Computed values

| crystal | theory | adatom–Co bond length (shortest) at the most stable site [angstrom] | height above the topmost atom of the clean surface at the most stable adsorption site [angstrom] | Bader charge at the lowest-energy site [e] | adatom spin moment magnitude (Hirshfeld) at the preferred adsorption site [μB] | ΔE_hcp-fcc [eV] |
|---|---|---|---|---|---|---|
| single Co adatom on fcc Co(111) | RPBE | 2.27 | 1.73 | 0.07 | 2.15 | -0.095 |